{"formula": "Ag2SrY2", "sg": "#127", "xc": "r2SCAN", "real part ε_1 of the complex permittivity for 633 nm light": -7.1, "imaginary relative permittivity (2nk) at 633 nm": 9.5}
{"formula": "MnPd2Sn4", "sg": "#166", "xc": "r2SCAN", "net magnetic moment μ [μB/atom]": 0.0}
{"formula": "O3SeY3", "sg": "#148", "xc": "r2SCAN", "compression modulus [GPa]": 106}
{"formula": "Y3BBi", "sg": "Cmmm", "xc": "r2SCAN+rVV10", "density of states at the Fermi level [per eV per atom]": 0.42}